Simulation summary

bare Ru(0001) surface, surface Ru atom (bonded to H and 9 Ru, and to C of the adsorbate; level with the adsorbate-free surface's top heavy atom) beside intact adsorbed CH2, adsorbed at a surface density of 0.99 × 10¹⁴ per cm² by r2SCAN ΔSCF on r2SCAN+rVV10 geometries -> Ru 3d5/2 core-level binding energy relative to E$_F$ (calibrated against one experimental peak) 279.81 eV, Ru 3d5/2 binding energy shift relative to the substrate peak -0.18 eV, initial-state contribution to the substrate-referenced ruthenium 3d5/2 binding-energy shift -0.16 eV, final-state (screening) contribution to the Ru 3d5/2 binding energy shift from the substrate line -0.02 eV
clean RuAl(110) slab, surface Ru atom (bonded to 6 Al and 4 Ru, and to Cl and W of the adsorbate; 0.2 Å above the adsorbate-free surface's top heavy atom; one of 2 alike) beside intact adsorbed WOCl4, adsorbed at a surface density of 1.00 × 10¹⁴ per cm² by PBEsol ΔSCF on r2SCAN+rVV10 geometries (remark: its lab check passed, but had no case like this; its calibration, in a metal, may not carry over; at best metastable, as a reacted form is lower) -> Ru 3d5/2 core-level binding energy relative to E$_F$ (calibrated against one experimental peak) 278.95 eV